{"compound": "Li3AlP2", "space_group": "Cmce", "method": "DFT (r2SCAN)", "calculated band gap [eV]": 1.90, "experiment": "band gap 2.75 eV (orthorhombic, approximate value)"}
{"compound": "Mg2ZnTeSe2", "space_group": "Imm2", "method": "hybrid DFT (HSE06)", "calculated band gap [eV]": 2.83}
{"compound": "B14As3P11", "space_group": "P3m1", "method": "DD-RSH-CAM with spin-orbit coupling", "calculated band gap [eV]": 1.25}
{"compound": "scheelite-type HfSiO4", "space_group": "I4_1/a", "method": "PBE0", "calculated band gap [eV]": 7.50, "experiment": "HfSiO4 (amorphous): band gap 6.0 eV"}